Computed values

- Ni12AlAgCu2 [P-1]: r²SCAN volume 11.2 Å³/atom
- Zr3N [R-3c]: MACE-MPA-0 (machine-learned potential) heat of formation -0.94 eV per atom
- intermetallic Nb2CoRuAl [C2/c]: PET-OMat-S (machine-learned potential) heat of formation -0.23 eV per atom
- iron arsenide (Fe3As) [Pm-3m], (111) slab, film 4.1 angstroms in thickness: MS-B86bl (remark: doubtful) degree of spin polarisation around EF -6.42 %